DFT results

We ran HSEsol+SOC on cubic perovskite BZO and found that its calculated band gap Eg is 4.6 eV. Experimentally, BaZrO3 (Pm-3m) has a band gap of 5.3 eV (cubic perovskite).

We ran HSE06+BSE on AlBN2 (P3m1) (at 10 gigapascals) and found that its refractive index at 589 nm including excitonic effects is 2.306.